Calculations on the reaction [C4H12NSi]* + Mo(cht)(CO)3 → [C4H12NSi]Mo(cht)(CO)2* + CO (Mo(cht)(CO)3 = tricarbonyl(cycloheptatriene)molybdenum) at a full inhibitor layer of bis(dimethylamino)dimethylsilane (bound by SiMe2(NMe2)2 + H* → SiC4H12N* + C2H7N; 2.1 per nm²), less one molecule per cell, on amorphous SiO2 with 4.1 OH per nm² (1.45 nm² cell, gas at 10 Pa) with transition-state theory on r²SCAN+rVV10 (remark: not checked against measurements; a lower path may exist; from a constrained structure, not a true saddle; one patch of a glass that a learned potential made; the constraint may raise the top; the reference layer relaxed to a lower form; the slab has a lower form; with estimated vibrations) yield a log10 of the net rate per site in s⁻¹, ignoring competing reactions (150 °C) of -15.5, a log10 of the net rate per site in s⁻¹, ignoring competing reactions (250 °C) of -12.8 and a log10 of the net rate per site in s⁻¹, ignoring competing reactions (350 °C) of -11.0.